Task: estimate the r²SCAN result for RhLaGe (Pnma).
Answer: ρ_calc 8.52 g/cm3, energy relative to competing phases 31 meV per atom, E_coh 5.37 eV atom⁻¹ and DOS at EF 0.30 per eV per atom

Measurements on BaCoF4 (Cmc21) find a density of 4.98 g/cm³ (single crystal).
Q: What does r²SCAN give for BaCoF4 (Cmc21)?
A: The ρ_calc is 5.08 g/cm3, the energy relative to competing phases is 2 meV per atom and the E_coh is 4.94 eV atom⁻¹.

Q: What does r²SCAN give for NiPr₃Si₃ (Imm2)?
A: The ρ_calc is 5.90 g/cm3, the energy relative to competing phases is 21 meV per atom and the DOS at EF is 0.60 per eV per atom.

Task: estimate the r²SCAN result for FeSc₃Ge₃ (C2/m).
Answer: ρ_calc 5.40 g/cm3, energy relative to competing phases 27 meV per atom, E_coh 4.79 eV atom⁻¹ and DOS at EF 0.44 per eV per atom

Q: What does r²SCAN+rVV10 give for Y₂Ba₉Si₆O₂₄ (R3̄)?
A: The ρ_calc is 5.13 g/cm3, the energy relative to competing phases is 9 meV per atom and the E_coh is 6.46 eV atom⁻¹.

Task: estimate the r²SCAN result for Ce₃As₂N₂ (R3̄m).
Answer: ρ_calc 6.78 g/cm3, energy relative to competing phases 27 meV per atom and E_coh 5.46 eV atom⁻¹

Task: estimate the r²SCAN result for Ti₃PtN₂ (P6₃/mmc).
Answer: ρ_calc 8.72 g/cm3, energy relative to competing phases 52 meV per atom, E_coh 6.47 eV atom⁻¹ and DOS at EF 0.43 per eV per atom

Task: estimate the r²SCAN result for MgCuAs (P4/nmm).
Answer: ρ_calc 5.52 g/cm3, energy relative to competing phases 18 meV per atom and E_coh 3.25 eV atom⁻¹

Task: estimate the r²SCAN result for Fe₂SmH₆ (P6/mmm).
Answer: ρ_calc 6.08 g/cm3, energy relative to competing phases -11 meV per atom and DOS at EF 0.12 per eV per atom

Q: What does r²SCAN+rVV10 give for GaBiS₃ (P2₁/m)?
A: The ρ_calc is 4.86 g/cm3, the energy relative to competing phases is 59 meV per atom and the E_coh is 3.52 eV atom⁻¹.

Q: What does r²SCAN give for Gd₄Te₇ (P4̄m2)?
A: The ρ_calc is 7.39 g/cm3, the energy relative to competing phases is 42 meV per atom, the E_coh is 4.38 eV atom⁻¹ and the DOS at EF is 0.10 per eV per atom.

Task: estimate the r²SCAN result for BiIn₂As (I4̄2d).
Answer: ρ_calc 6.43 g/cm3, energy relative to competing phases 22 meV per atom, E_coh 2.70 eV atom⁻¹ and DOS at EF 0.00 per eV per atom